First-principles data

formula & symmetry & case & functional & remark & result \\
\hline
MgZnTe₂ & No. 156 & -1% biaxial strain in the (0001) plane & PET-OMat-S (machine-learned potential) & - & energy relative to the unstrained structure 1.529 meV per atom; mean in-plane stress σ∥ (positive = tensile) -0.803 GPa \\
AlB₂N₃ & No. 36 & +2.4% shear strain between [010] and [001] & DFT-PBE & - & energy relative to the unstrained structure 3.175 meV per atom; shearing stress 5.765 GPa \\
CdAgPO₄ & No. 63 & -1.5% biaxial strain in the (001) plane & DFT-PBE & - & energy relative to the unstrained structure 2.705 meV per atom; mean in-plane stress σ∥ (positive = tensile) -2.210 GPa \\
Mg₅Zn₃O₈ & No. 160 & -1.5% biaxial strain in the (0001) plane & rigid-ion Morse (force field) & - & energy relative to the unstrained structure 4.981 meV per atom; mean in-plane stress σ∥ (positive = tensile) -5.828 GPa \\
Mo₄S₅Se₃ & No. 156 & +2.4% biaxial strain in the (0001) plane, other dimensions held & GFN1-xTB (tight binding) & doubtful: it relaxed to a cell whose proportions differ from the given one's by over 8% & energy relative to the unstrained structure 11.49 meV per atom; mean in-plane stress σ∥ (positive = tensile) 3.899 GPa \\
NaFeF₃ (sodium iron trifluoride) & No. 63 & +1% biaxial strain in the (010) plane & MACE-MPA-0 (machine-learned potential) & - & energy relative to the unstrained structure 0.735 meV per atom; mean in-plane stress σ∥ (positive = tensile) 0.913 GPa \\
Ba₂ZrTiO₆ & No. 123 & +2% uniaxial strain along [001], other dimensions held & PET-MAD-S 1.6+D3(BJ) (machine-learned potential) & - & energy relative to the unstrained structure 5.013 meV per atom; longitudinal stress in uniaxial tension (+) or compression (−) 5.661 GPa \\
ScIn₂GaO₆ & No. 146 & -3.6% biaxial strain in the (0001) plane, other dimensions held & DFT-PBE & - & energy relative to the unstrained structure 45.24 meV per atom; mean in-plane stress σ∥ (positive = tensile) -18.05 GPa \\
gamma-germanium(IV) nitride & - & +1.5% uniaxial strain along [001] & DFT-PBEsol & - & energy relative to the unstrained structure 1.868 meV per atom; longitudinal stress in uniaxial tension (+) or compression (−) 4.288 GPa \\
In₂PAs & No. 160 & +2.4% biaxial strain in the (0001) plane, other dimensions held & PBE+D3(BJ) & - & energy relative to the unstrained structure 13.11 meV per atom; mean in-plane stress σ∥ (positive = tensile) 3.034 GPa \\
SiGe & No. 160 & +2.4% biaxial strain in the (0001) plane & GFN1-xTB (tight binding) & - & energy relative to the unstrained structure 12.17 meV per atom; mean in-plane stress σ∥ (positive = tensile) 3.365 GPa \\
Zn₂InAlO₅ & No. 194 & +2% biaxial strain in the (0001) plane & DFT (LDA) & - & energy relative to the unstrained structure 7.377 meV per atom; mean in-plane stress σ∥ (positive = tensile) 5.481 GPa \\
half-Heusler ScNiBi & No. 216 & -2.4% biaxial strain in the (001) plane & DFT-r2SCAN & - & energy relative to the unstrained structure 16.28 meV per atom; mean in-plane stress σ∥ (positive = tensile) -5.561 GPa \\
Sr₂ZrTiO₆ & No. 225 & -3% uniaxial strain along [001] & rigid-ion Morse (force field) & - & energy relative to the unstrained structure 9.563 meV per atom; longitudinal stress in uniaxial tension (+) or compression (−) -8.158 GPa \\
InGaZnO4 & R3m & +2.4% biaxial strain in the (0001) plane, other dimensions held & PET-OMat-S (machine-learned potential) & - & energy relative to the unstrained structure 14.14 meV per atom; mean in-plane stress σ∥ (positive = tensile) 7.302 GPa \\
TaNbMoP₃ & No. 146 & -0.8% biaxial strain in the (10-10) plane & SevenNet-0 (machine-learned potential) & - & energy relative to the unstrained structure 1.892 meV per atom; mean in-plane stress σ∥ (positive = tensile) -2.373 GPa \\
W₂Mo₃ & No. 12 & +1.5% uniaxial strain along [100], other dimensions held & EAM (force field) & - & energy relative to the unstrained structure 5.300 meV per atom; longitudinal stress in uniaxial tension (+) or compression (−) 7.054 GPa \\
alpha-bismuth(III) selenide & - & +2% biaxial strain in the (0001) plane & DFT (LDA) & - & energy relative to the unstrained structure 6.085 meV per atom; mean in-plane stress σ∥ (positive = tensile) 1.754 GPa \\
Hf₂ZrS₅Se & No. 156 & +1.5% biaxial strain in the (0001) plane & MACE-MPA-0+D3(BJ) (machine-learned potential) & - & energy relative to the unstrained structure 5.064 meV per atom; mean in-plane stress σ∥ (positive = tensile) 2.355 GPa \\
Co₂NiCu₂ & No. 156 & -1.5% uniaxial strain along [0001] & EAM (force field) & - & energy relative to the unstrained structure 1.968 meV per atom; longitudinal stress in uniaxial tension (+) or compression (−) -3.677 GPa \\
h-boron nitride & - & +2% uniaxial strain along [11-20] & rev-vdW-DF2 & - & energy relative to the unstrained structure 8.981 meV per atom; longitudinal stress in uniaxial tension (+) or compression (−) 15.90 GPa \\
Al₃P₂As & No. 156 & -3.6% uniaxial strain along [0001], other dimensions held & GFN1-xTB (tight binding) & - & energy relative to the unstrained structure 12.00 meV per atom; longitudinal stress in uniaxial tension (+) or compression (−) -5.097 GPa \\
MgZn₂O₃ & No. 36 & +1.5% biaxial strain in the (001) plane & PET-MAD-S 1.6 (machine-learned potential) & - & energy relative to the unstrained structure 3.449 meV per atom; mean in-plane stress σ∥ (positive = tensile) 3.025 GPa \\
In₃GaP₄ & No. 115 & +1.6% biaxial strain in the (001) plane, other dimensions held & DFT-PBE & - & energy relative to the unstrained structure 5.246 meV per atom; mean in-plane stress σ∥ (positive = tensile) 2.087 GPa \\